DFT results

diffusion Monte Carlo on cohesion (with LDA's fixed nodes, against r2SCAN) run on Be4AlHC2O (space group #186) finished: diffusion Monte Carlo correction to the cohesive energy = -0.20 eV atom⁻¹
r2SCAN run on Sr4O2(SO4)S (space group P1) finished: cell volume per atom = 17.5 A^3/atom
r2SCAN run on Fe7Al (space group R-3m) finished: crystallographic density Dx = 7.24 g cm⁻³, formation energy ΔEcp relative to the most competing phases = 21 meV per atom, atomisation energy per atom = 4.62 eV atom⁻¹, electronic density of states at the Fermi level N(EF) = 0.54 per eV per atom
r2SCAN run on Y2VMnC3 (space group #12) finished: maximum on-site magnetic moment = 2.32 μB, magnetic polarization J = 0.00 T, Fermi-level spin polarization magnitude = 0.00 %, energy change from FM to the most stable non-FM ordering = -112.4 meV per magnetic atom
r2SCAN run on KMnMoO4F (space group #15) finished: formation energy = -2.33 eV atom⁻¹
r2SCAN run on Co2GaGe (space group #187) finished: net spin moment = 0.00 μ_B/atom
r2SCAN run on LiZr8CoPd8Pb8 (space group F-43m) finished: formation energy = -0.54 eV atom⁻¹
r2SCAN+U+rVV10 run on (H3O)Fe2O(AsF6)4F (space group #26) finished: crystallographic density Dx = 3.57 g cm⁻³, formation energy ΔEcp relative to the most competing phases = 23 meV per atom
r2SCAN run on LaNb3Ga2B4 (space group #15) finished: calculated energy gap = 0.00 eV
PBEsol run on MnFeB (space group #186), (10-10) surface, ISPIN = 1 finished: work function Φ = 4.92 eV
r2SCAN+U run on Ba3Mo2O8 (space group #5) finished: spin-spiral energy gain over the lowest collinear state = 0.0 meV per magnetic atom, departure from collinearity between the closest mutually rotated neighbouring moments in the spiral = 0.00 degrees, magnitude of the spin-spiral wave vector q = 0 ° per nm
r2SCAN run on CrS (space group #63) finished: crystallographic density Dx = 4.00 g cm⁻³, formation energy ΔEcp relative to the most competing phases = 72 meV per atom, atomisation energy per atom = 4.04 eV atom⁻¹; vs experiment: CrS (phase not stated): density = 4.091 g/cm³ (x-ray), cohesive energy = 824 kJ/mol (heats of formation)
r2SCAN run on BeCO3 (space group R-3c) finished: bulk modulus K = 169 GPa
r2SCAN run on Ba2PdMoTe4 (space group P63/m) finished: formation energy = -1.05 eV atom⁻¹
r2SCAN+rVV10 run on NbSe3 (space group #11), ISPIN = 1 finished: formation energy = -0.78 eV atom⁻¹
r2SCAN+rVV10 run on AgCu2AsO4 (space group #1) finished: crystallographic density Dx = 6.34 g cm⁻³, formation energy ΔEcp relative to the most competing phases = 46 meV per atom
r2SCAN run on Mn2MoF7 (space group C2) finished: weak magnetic polarization (μ0M) = 8.2 mT
r2SCAN run on Sr2ZnSiS5 (space group #4) finished: cell volume per atom = 25.4 A^3/atom
r2SCAN+U run on Cu2ZnO3 (space group #119) finished: formation energy = -1.08 eV atom⁻¹
a test of r2SCAN+U+rVV10's magnetic order (no splitting calculated) run on Cu2OF2 (space group #70) (remark: not an altermagnet) finished: HSE06 mean altermagnetic band splitting = 0.000 eV
r2SCAN+rVV10 run on AlSiNSeF2 (space group #63) finished: formation energy = -2.01 eV atom⁻¹
r2SCAN+U run on BaCr2RuO6 (space group Cmcm) finished: formation energy = -2.23 eV atom⁻¹
r2SCAN+rVV10 run on MgMnTe2 (space group #156) finished: magnetisation μ₀M with spins free to rotate = 0.00 T, net magnetic moment per magnetic atom with unconstrained spin directions = 0.00 μB
r2SCAN run on LuOsPd (space group #62) finished: crystallographic density Dx = 14.43 g cm⁻³, formation energy ΔEcp relative to the most competing phases = 303 meV per atom, atomisation energy per atom = 5.89 eV atom⁻¹, electronic density of states at the Fermi level N(EF) = 0.56 per eV per atom